[DD-r²SCAN] Si, complex formed by C at a substitutional site and an interstitial H atom (C_Si–H_i), energetically preferred configuration in each charge state: relaxation volume (charge -1, Fermi level at the valence band top) = -12.2 Å³, relaxation volume (charge -1, Fermi level at the conduction band bottom) = -9.5 Å³, slope of the formation energy with tensile biaxial strain in the (001) plane (charge -1, Fermi level at the valence band top) = 95 meV/%, slope of the formation energy with tensile strain under uniaxial stress along [110] (charge -1, Fermi level at the valence band top, minimum over orientations) = -29 meV/%, slope of the formation energy with tensile strain under uniaxial stress along [110] (charge -1, Fermi level at the valence band top, maximum over orientations) = 118 meV/%
[rev-vdW-DF2] pristine anatase TiO2(101), ordered monolayer of the phosphonic acid C12H27O3P (R-PO(OH)2 → RPO3H* + H*, R = dodecyl, H* on a surface anion), surface density 2.58 molecules per nm², 1 in each cell (remark: not checked against measurements): reaction energy per molecule (from the uncoated surface and the gas, negative if favourable) = -3.13 eV, reaction energy per area (from the uncoated surface and the gas, negative if favourable) = -8.1 eV/nm²
[rev-vdW-DF2//r²SCAN+rVV10] Pt(111) whose terrace holds 5.6 Cl atoms per nm², etch step *PtCl + *Cl → PtCl2(g) (the Pt is an adatom, and takes Cl from the terrace), 1.07 nm² supercell (remark: not checked against measurements; its electronic state is in doubt; the saddle may be that of another motion): activation barrier = 0.09 eV, reverse barrier (from the adsorbed products) = 0.20 eV
[G0W0 from r²SCAN + r²SCAN relaxation energies] GaN, Cr-for-Ga substitution (Cr_Ga) (remark: less sure for a partly filled d or f shell; a charge may not be stable; an unsure finite-size correction; the host's gap may be too narrow; not converged with the cell's size; not checked against measurements): transition level above valence band (+3/+2) = 0.12 eV
[RPBE//rev-vdW-DF2] cyclo[CH2CH2CH2CHCH] adsorbed on Ni/Si-terminated NiSi(111) (remark: the same calculation in rev-vdW-DF2 missed its lab check on binding energies): harmonic free energy of adsorption at 10 Pa (200 °C) = 0.66 eV, harmonic free energy of adsorption at 10 Pa (300 °C) = 0.95 eV, harmonic free energy of adsorption at 10 Pa (400 °C) = 1.23 eV
[r²SCAN] cubic Dy2O3 (Ia-3), Ca-for-Dy substitution (Ca_Dy), 8a site, CN = 6 (O), d_avg = 2.28 Å: distance from the Ca atom to its nearest neighbour, O (charge 0) = 2.30 Å, displacement of the Ca atom from the lattice site (charge 0) = 0.08 Å
[a mean-field microkinetic model on RPBE//rev-vdW-DF2 (worse than guessing on published processes)] thermal ALD of Ru on Ru(10-15) from Ru(dmbd)(CO)3, then H2O, doses: 10 Pa for 2 s then 100 Pa for 10 s, with 5 s purges, dmbd: 2,3-dimethylbutadiene (remark: this model missed its lab check; every site acts as a step edge in the model; the model has no sink for the precursor's carbon, so any that stays limits growth; no sign that the precursor is stable; near this end, growth that counts as self-limited may still rise with the dose): highest temperature of the ALD window (scanned from 50 to 400 °C) = 400 °C
[harmonic transition-state theory on RPBE//rev-vdW-DF2] decomposition of surface-bound CH2C(O)CHCCH to surface-bound CH2CCHCCH and oxygen adatom on Mo(110): log10 of the forward rate constant in s⁻¹ (200 °C) = 5.0, log10 of the forward rate constant in s⁻¹ (300 °C) = 6.4, log10 of the forward rate constant in s⁻¹ (400 °C) = 7.4, log10 of the backward rate constant in s⁻¹ (300 °C, per site at unit coverages) = -6.0
[rev-vdW-DF2] substitutional defect B_In in an unsupported InSe sheet one monolayer thick: most stable charge with Fermi level in mid gap = 0.00 e
[PBEsol on rescaled r²SCAN geometries] Ni3Al (Pm-3m), Cl trapped at a vacancy of Al, Cl next to 12 Ni (remark: not checked against measurements; run without spin, though r2SCAN would give the crystal moments; the small cell strains the interstitial, raising its energy): binding energy of interstitial Cl to the vacancy (positive if they attract, without zero-point energy) = 3.72 eV, binding energy of interstitial Cl to the vacancy (positive if they attract, with zero-point energy from r2SCAN) = 3.77 eV
[PBEsol] corundum-type Ga2O3, As-for-Ga substitution (As_Ga), net charge +2 e: on-site force constant of As (softest direction) = 29.3 eV/Å², on-site force constant of As (intermediate direction) = 32.5 eV/Å², on-site force constant of As (stiffest direction) = 32.5 eV/Å²
[transition-state theory on r²SCAN+rVV10] clean TiN(100) surface, reaction Ru(dmbd)(CO)3 → Ru(CO)3* + dmbd* (Ru(dmbd)(CO)3 = tricarbonyl(2,3-dimethylbutadiene)ruthenium) at a full inhibitor layer of ethanol (bound by EtOH → C2H5O* + ½ H2; 6.7 per nm²), less one molecule per cell,, 1.78 nm² supercell, gas pressure 10 Pa (remark: not checked against measurements; a structure isn't fully relaxed; from a constrained structure, not a true saddle; its electronic state is in doubt; with estimated vibrations): log10 of the prefactor of the reaction from the adsorbed state in s⁻¹ (250 °C) = 11.1, log10 of the rate constant of the reaction from the adsorbed state in s⁻¹ (250 °C) = -11.5
[rev-vdW-DF2//r²SCAN+rVV10] amorphous HfO2 with 6.7 OH per nm², reaction HfCl4 → HfCl3* + Cl* at a full inhibitor layer of 3-hexyne (bound by hexyne + H* → C6H11*; 2.5 per nm²), 1.19 nm² cell (remark: not checked against measurements; a lower path may exist; includes a rearrangement of the surface; one patch of a glass that a learned potential made; the top may be a constrained point on the way into the layer): transition-state energy (relative to the separated reactants) = 0.27 eV, shift of the transition-state energy by the inhibitor (inhibited less uninhibited surface, each at its best site) = 2.03 eV
[transition-state theory on r²SCAN+rVV10 with PBEsol's prefactor] a single Cu adatom on Zr(0001) (remark: this method missed its lab check on barriers; the slab's magnetism may be an artefact; only a scale, as the barrier is under 3 kT): rate per path of hopping in the easiest direction (25 °C) = 2e+11 s⁻¹, rate per path of hopping in the easiest direction (100 °C) = 3.1e+11 s⁻¹, rate per path of hopping in the easiest direction (250 °C) = 5.2e+11 s⁻¹, rate per path of hopping in the easiest direction (400 °C) = 6.9e+11 s⁻¹
[LDA] HfO2 in the polar orthorhombic Pca2_1 structure with Gd replacing 3.12% and Sc replacing 3.12% of the cations, charge-balanced by vacancies on 1.56% of the O sites, fully relaxed, single Hf30GdScO63 SQS (remark: not checked against measurements): lattice constant a = 5.186 Å, lattice constant b = 4.990 Å, lattice constant c = 5.021 Å
[harmonic transition-state theory on optB88-vdW//rev-vdW-DF2] the reaction H2O* + Cl* → HCl* + OH* on Co/Si-terminated CoSi(100) (remark: the same calculation in rev-vdW-DF2 missed its lab check on barriers; only an estimate, as no saddle converged): log10 of the forward rate constant in s⁻¹ (200 °C, per site at unit coverages) = 7.8, log10 of the forward rate constant in s⁻¹ (300 °C, per site at unit coverages) = 8.5, log10 of the forward rate constant in s⁻¹ (400 °C, per site at unit coverages) = 9.0, log10 of the backward rate constant in s⁻¹ (300 °C, per site at unit coverages) = 12.0